Task: estimate the r2SCAN on HSE06 geometries result for the Al(Ga)–N(O) pair in indium gallium zinc oxide InGaZnO4 [P2/m, #10] (Ga and Zn ordered in rows, charge +2, spin 1/2, on the O site with 2 Ga and 2 Zn at a mean 1.99 Å, about Cs symmetry, nucleus: In with 6 O at 2.13 to 2.23 Å, 3.02 Å from the atom with the most spin).
Answer: indium-115 quadrupole coupling constant eQV_zz/h 145 MHz and spin density integrated over the atom's Voronoi cell -0.001 electrons

Task: estimate the r2SCAN on HSE06 geometries result for the Ge(In)–N(O) pair in bixbyite In2O3 [Ia-3, #206] (charge +1, spin 1/2, on the In site with 6 O at a mean 2.18 Å, about C1 symmetry, nucleus: In with 5 O at 2.10 to 2.26 Å and 1 N at 2.50 Å, 2.5 Å from the atom with the most spin) (remark: this charge is never the stable one).
Answer: indium-115 quadrupole coupling constant eQV_zz/h -171 MHz and spin density integrated over the atom's Voronoi cell 0.010 electrons